{"formula": "Mn diffusion in fcc Rh (bulk)", "xc": "r2SCAN", "remark": "this method missed its lab check", "energy of the substitutional Mn above the most stable state of Mn there [eV]": 0.00, "energy of the pair of substitutional Mn and a vacancy on Rh sites above the most stable state of Mn there [eV]": 1.77}